## InCdIr4Sr4Si2 (space group #107)
AM05 results
density of states within about 0.4 eV of the Fermi level: 0.412 states/eV per atom

## Li5Se (space group #189)
DFT (r2SCAN) results
calculated band gap: 0.00 eV

## Hg2InAlBr4 (space group Cm)
hybrid DFT (HSE06) results
calculated band gap: 1.45 eV

## InGaN2 (space group P-4m2), +1% biaxial strain in the (100) plane
PET-OMat-S (machine-learned potential) results
energy relative to the unstrained cell: 2.541 meV/atom
mean in-plane stress, positive in tension: 2.923 GPa

## Mg2RaS2O (space group #71)
DFT (r2SCAN) results
calculated band gap: 2.68 eV

## double perovskite BiInCs2Cl6
DFT (PBEsol) results
lowest optical phonon at the zone centre (negative if imaginary): -40.46 cm⁻¹

## AgFr2AsCl6 (space group #225), +2.4% biaxial strain in the (001) plane, other dimensions held
MS-B86bl results
energy relative to the unstrained cell: 3.073 meV/atom
mean in-plane stress, positive in tension: 0.723 GPa

## MgHg2CdSSe3 (space group #6)
DFT (r2SCAN) results
volume: 27.6 Å³/atom

## In6Ir (space group #123)
TM results
volume: 23.2 Å³/atom

## Mg2Cd3S3Se2 (space group #160)
DFT (PBEsol) results
remark: doubtful
mean lattice thermal conductivity at 300 K: 8.133 W/(m K)
lattice thermal conductivity along the c axis at 300 K: 6.120 W/(m K)
mean lattice thermal conductivity at 300 K with a single isotope of each element: 8.363 W/(m K)

## HfFe4Si3 (space group #123), -3% biaxial strain in the (001) plane
optB88-vdW results
remark: doubtful: the average over energy may be far from the value at the Fermi level itself, and can even change the other way
density of states within about 0.2 eV of the Fermi level: 0.364 states/eV per atom

## NiIrMnV (space group #47), +2% uniaxial strain along [100]
MACE-MPA-0 (machine-learned potential) results
energy relative to the unstrained cell: 3.576 meV/atom
uniaxial stress, positive in tension: 4.617 GPa

## In2CuAgTe4 (space group #121)
hybrid DFT (HSE06) results
calculated band gap: 0.71 eV

## SnCdNaRbS4 (space group #82)
PET-OMAD-S (machine-learned potential) results
shear modulus (Hill average): 11.12 GPa
Young's modulus (Hill average): 29.37 GPa
elastic constant C11: 61.23 GPa
elastic constant C12: 28.08 GPa
elastic constant C13: 17.64 GPa
elastic constant C33: 25.68 GPa

## PbCsBr3 (space group #63), +2.4% biaxial strain in the (010) plane
DFT (r2SCAN) results
energy relative to the unstrained cell: 2.958 meV/atom
mean in-plane stress, positive in tension: 0.524 GPa

## Zn4Hg2S3Se3 (space group #156), -1% uniaxial strain along [0001]
DD-r2SCANH results
calculated smallest direct gap: 1.784 eV